Calculated properties

With HISS, we obtain for a copper-for-gold substitution in hexagonal SnAu2Ba (P6_3/mmc) (with 6.25% copper) a density of states within about 0.4 eV of the Fermi energy of 0.337 states/eV per atom.

Calculations on monoclinic PdLa4PSe2 (P2/m) with HISS yield a bulk modulus of 71 GPa.

With DFT-r2SCAN, we obtain for a neutral missing zinc atom in tetragonal ZnRu5Ta4 (P4/mmm) (40 atoms/cell) an average nearest-neighbor outward relaxation at the defect site of -0.021 Å and a displacement d_max of the most displaced host atom of 0.091 Å.

With DFT-PBEsol, we obtain for tetragonal CoFe6 (I4/mmm) a total magnetic moment per atom of 2.2 Bohr magnetons per atom.

With DFT-HSE06, we obtain for Au3Al3Se5S (Cm) a computed energy band gap of 2.0 eV.

With AM05, we obtain for a neutral missing fluorine atom in hexagonal BiSF (P6_3mc) (24 atoms/cell) (remark: doubtful) a total magnetic moment per cell of 0.111 Bohr magnetons and a largest local magnetic moment (spin contribution) of 0.020 Bohr magnetons.

Calculations on rhombohedral SnGe12Si (R3m) with GFN1-xTB (tight binding) yield a computed energy separation between the highest filled and lowest empty states of 0.000 eV.

Calculations on orthorhombic ordered Ba0.5Sr0.5Au2(1 0 0) surface (Immm) (film thickness 4.7 Å) with DFT-HSE06 (remark: doubtful) yield a work function Φ of 3.6 eV.

With DFT-PBEsol, we obtain for the (101) surface of Co5Ga4Al (P4/mmm) (8.3 Å film) a surface energy σ of 2.6 J/m².

Calculations on monoclinic CuRhSe4(1 0 0) surface (P2/m) (film thickness 19.2 Å) with DFT (LDA) yield a density of states within about 0.2 eV of the Fermi energy of 0.465 states/eV per atom.

With HSE06+D3(BJ), we obtain for a sheet of HfSbS4 (C2/m) (1 layer) a density of states within about 0.2 eV of the Fermi energy of 0.275 states/eV per atom.

Calculations on orthorhombic ordered Hg0.5Zn0.5S (Pna2_1) with PET-OMAD-S (machine-learned potential) yield a minimum optical phonon frequency ω_min at the Γ point (imaginary modes negative) of 30.67 cm⁻¹.

Calculations on rhombohedral AgPd2IrO6 (R3) with DFT-HSE06 yield an enthalpy of formation of -0.2 eV/atom.

With DFT-PBEsol, we obtain for hexagonal PtHfGe(10-10) surface (P-62m) (film thickness 11.6 Å) a density of states within about 0.2 eV of the Fermi energy of 0.711 states/eV per atom.

Calculations on Pd substituting for Pt (next to 8 Pt and 4 Y) in YCrPt6 (P4/mmm) (1 in 24) with DFT-PBEsol yield a ΔE_sub of 0.1 eV.

Calculations on a magnesium-for-silicon substitution in hexagonal BaSi2 (P6/mmm) (1-in-24 replacement) with DFT-HSE06 (remark: doubtful: the cells may differ in a second way, such as a distortion that only some of them made, so their differences needn't come from the stated change) yield a ΔE_sub of -0.6 eV.